First-principles data

Si nitride Si-N bond cleavage by H2PO4⁻ (SiF3-N(SiH3)2 cluster, aqueous phase) (plus 3 explicit H2O, etchant conc. 1 M, proceeding associatively) was studied in ωB97M-V/SMD//B3LYP-D4 (remark: this method missed its lab check; the vibrations don't confirm a saddle), where its electronic energy of the fifth transition state relative to the separated reactants (H transfer) equals -85.3 kJ/mol.